Computed values

At the rev-vdW-DF2 level, the reaction Ru(acac)2(CO)2* + O* → Ru(acac)2(CO)* + CO2* on Ru(10-15) precovered with 5.9 O per nm² (1.69 nm² cell, acac: acetylacetonate) (remark: the layer rearranges into a higher form than its reference, and a lower one may exist; the search may have missed a lower arrangement of the layer; the barrier may be too low, as DFT didn't follow the whole path; DFT didn't follow the whole path) shows a breaking Ru-C bond distance at the TS of 2.67 angstrom, a C-O separation at the saddle point for the nascent bond of 1.21 angstrom, an imaginary frequency of the transition state (magnitude, rigid slab) of 81 cm⁻¹, a net Bader charge of the adsorbate at the transition state of -0.79 e and a ΔZPE‡ (forward) of -0.04 eV.